Formula; Symmetry; Case; Theory; Nearest Cl–Mo separation [Å]; Nearest Cl–C separation [Å]; Distance from Cl to the nearest ideal Mo lattice site (vacant) [Å]; Distance from Cl to the nearest C vacancy [Å]
Mo2C; Pbcn; Cl trapped at a vacancy of Mo, Cl next to 3 Mo and 4 C, host C displaced off the lattice sites; r2SCAN; 2.34; 2.70; 0.99; 1.8